First-principles data

cuprous selenide in P1̄, No. 2, element: Cu, temperature: 600, vacancies: 0 by PET-MAD corrected by r2SCAN, by classical dynamics (remark: from a line fitted to a curved Arrhenius plot) => E_a for Cu diffusion (perfect lattice, DFT-corrected MLIP-MD) 0.33 eV
ZrTaC₂ in R3̄m, No. 166, (101̄4) surface plane by BEEF-vdW, on RPBE's structures => ΔE_CO* (BEEF-vdW) -0.65 eV